KMgP (P4/nmm), interstitial H / r2SCAN+rVV10, against HSE06's band edges / donor ionization energy 1.04 eV / acceptor level of interstitial hydrogen above the valence-band maximum 1.54 eV / distance of the deepest charge transition level from the closer band edge 1.04 eV
NaB5C (P4mm, #99), H interstitial / r2SCAN, against HSE06's band edges / donor ionization energy 0.61 eV / acceptor level of interstitial hydrogen above the valence-band maximum 1.31 eV / distance of the deepest charge transition level from the closer band edge 0.61 eV
LaCuS2 (P21/c), interstitial H / r2SCAN, against HSE06's band edges / donor ionization energy 1.09 eV / acceptor level of interstitial hydrogen above the valence-band maximum 1.11 eV / distance of the deepest charge transition level from the closer band edge 1.09 eV
NaSr4N2I3 (R-3m, #166), Te dopant on an I site / r2SCAN+rVV10, against HSE06's band edges / donor ionization energy 2.15 eV / energy of the defect's acceptor level (E_VBM = 0) 0.63 eV / distance of the deepest charge transition level from the closer band edge 0.63 eV
Ca4SiP4 (P-43n, #218), H interstitial / r2SCAN, against HSE06's band edges / donor ionization energy 0.36 eV / energy of the defect's acceptor level (E_VBM = 0) 1.57 eV / distance of the deepest charge transition level from the closer band edge 0.36 eV
CsCu2AuS2 (C2/m), interstitial H / r2SCAN+rVV10, against HSE06's band edges / donor ionization energy 1.90 eV / energy of the defect's acceptor level (E_VBM = 0) 1.47 eV / distance of the deepest charge transition level from the closer band edge 0.83 eV
GaAlS3 (Cc, #9), P dopant on a S site / r2SCAN, against HSE06's band edges / donor ionization energy 3.29 eV / dopant acceptor level above the valence band maximum 1.03 eV / distance of the deepest charge transition level from the closer band edge 1.03 eV
Ba2YInSe5 (Cmc21, #36), H interstitial / r2SCAN+rVV10, against HSE06's band edges / donor ionization energy 0.38 eV / energy of the defect's acceptor level (E_VBM = 0) 1.66 eV / distance of the deepest charge transition level from the closer band edge 0.38 eV
TlCdCl3 (Cmcm), Na on Cd's site / r2SCAN+rVV10, against HSE06's band edges / donor ionization energy 4.45 eV / dopant acceptor level above the valence band maximum 0.79 eV / distance of the deepest charge transition level from the closer band edge 0.79 eV
ZnBeS2 (Pmc21, #26), Li interstitial / r2SCAN, against HSE06's band edges / donor ionization energy 0.53 eV / distance of the deepest charge transition level from the closer band edge 0.53 eV
AgPo2I (P21/c), interstitial H / r2SCAN+rVV10, against HSE06's band edges / donor ionization energy 0.66 eV / acceptor level of interstitial hydrogen above the valence-band maximum 0.65 eV / distance of the deepest charge transition level from the closer band edge 0.65 eV
LiRhO2 (Fd-3m), interstitial H / r2SCAN, against HSE06's band edges / donor ionization energy 1.08 eV / energy of the defect's acceptor level (E_VBM = 0) 2.33 eV / distance of the deepest charge transition level from the closer band edge 1.08 eV
OsZn2H6 (P21/c), interstitial H / r2SCAN, against HSE06's band edges / donor ionization energy 0.88 eV / acceptor level of interstitial hydrogen above the valence-band maximum 2.10 eV / distance of the deepest charge transition level from the closer band edge 0.88 eV
orthorhombic Bi2S3, H interstitial / r2SCAN+rVV10, against HSE06's band edges / donor ionization energy 0.29 eV / acceptor level of interstitial hydrogen above the valence-band maximum 1.69 eV / distance of the deepest charge transition level from the closer band edge 0.29 eV
vacancy-ordered double perovskite Rb2TeCl6 (Fm-3m, #225), H interstitial / r2SCAN+rVV10, against HSE06's band edges / donor ionization energy 1.32 eV / energy of the defect's acceptor level (E_VBM = 0) 2.35 eV / distance of the deepest charge transition level from the closer band edge 1.32 eV
YAgTe2 (P3m1, #156), missing Te atom / r2SCAN+rVV10, against HSE06's band edges / donor ionization energy 1.43 eV / distance of the deepest defect level from a band edge 0.29 eV
PbSiO3 (Pnma), B on Si's site / r2SCAN, against HSE06's band edges / donor ionization energy 3.73 eV
K2NiF4-type Cs2CdCl4 (I4/mmm, #139), S dopant on a Cl site / r2SCAN+rVV10, against HSE06's band edges / donor ionization energy 2.96 eV / dopant acceptor level above the valence band maximum 2.37 eV / distance of the deepest charge transition level from the closer band edge 2.18 eV
PbCuBr3 (Cmcm, #63), H interstitial / r2SCAN+rVV10, against HSE06's band edges / donor ionization energy 1.31 eV / acceptor level of interstitial hydrogen above the valence-band maximum 1.37 eV / distance of the deepest charge transition level from the closer band edge 1.31 eV
Sr3Sb2O3 (P63, #173), H interstitial / r2SCAN, against HSE06's band edges / donor ionization energy 1.10 eV / acceptor level of interstitial hydrogen above the valence-band maximum 1.18 eV / distance of the deepest charge transition level from the closer band edge 1.10 eV
orthorhombic Ag2SO4, N dopant on an O site / r2SCAN, against HSE06's band edges / donor ionization energy 2.15 eV / dopant acceptor level above the valence band maximum 1.49 eV / distance of the deepest charge transition level from the closer band edge 1.49 eV
CsGaSe2-mC16, Zn dopant on a Ga site / r2SCAN+rVV10, against HSE06's band edges / donor ionization energy 3.54 eV / dopant acceptor level above the valence band maximum 1.07 eV / distance of the deepest charge transition level from the closer band edge 1.07 eV